First-principles data

compound, symmetry, functional, formation energy [eV/atom], measured
KZrAsS, R3m, HSE, -1.3, -
zirconium nitride iodide (ZrNI), "P4/nmm, tetragonal", r2SCAN+rVV10, -1.6, -
NiF3, C2/c, r2SCAN+U, -1.8, -
chromium(VI) oxide (CrO₃), "P1̄, triclinic", r2SCAN+U+rVV10, -1.4, CrO3 (Ama2): formation enthalpy = -1.5 eV/atom (298 K)
RbPd4S2, Cmmm, r2SCAN+rVV10, -0.5, -
NaRbCsSb, "F4̄3m, cubic", r2SCAN+rVV10, -0.5, -
KEuOs4P4, P4/mmm, r²SCAN, -0.6, -
CoBi₄LiO₈, "P1̄, triclinic", r2SCAN+U, -1.4, -